Ir(111), with a quarter layer of O in fcc hollows (2×2), C atom (bonded to 3 H and C) of intact adsorbed EtCOOH, coverage 0.98 per nm²
functional: r2SCAN+rVV10
remark: at best metastable, as a reacted form is lower
C–H bond length: 1.09 Å
C-C bond distance: 1.52 Å
height h above the top non-H atom of the adsorbate-free slab: 3.0 Å

near-interface H_i at the Al0.25Ga0.75N(0001)/Al2O3 interface, 4.6 Å from interface 2 into the amorphous Al2O3 layer, N-polar Al0.25Ga0.75N(000-1) in contact with a-Al2O3, +1 charge state bonded to 1 O, -1 charge state bonded to 2 Al
functional: r2SCAN meta-GGA
remark: one site in one model; its depth differs with its charge; the same calculation in HSE06 missed its lab check
Et − Ev (+1/-1), Al0.25Ga0.75N: 2.51 eV